First-principles data

compound  space group  case  method  remark  ²⁷Al principal hyperfine constant A_ii (smallest in magnitude) [MHz]  intermediate-magnitude principal value of the ²⁷Al hyperfine tensor [MHz]  largest-magnitude principal value of the ²⁷Al hyperfine tensor [MHz]
α-Al2O3  R-3c  Ga on Al's site next to interstitial H, charge 0, spin 1/2, about C3 symmetry, nucleus: Al with 6 O at 1.85 to 1.98 Å, 3.67 Å from the atom with the most spin, mean of 3 alike, the lower in isotropic coupling's size of 2 such  HSE06  this charge is never the stable one; the isotropic part lacks core polarization  1.36  1.59  3.18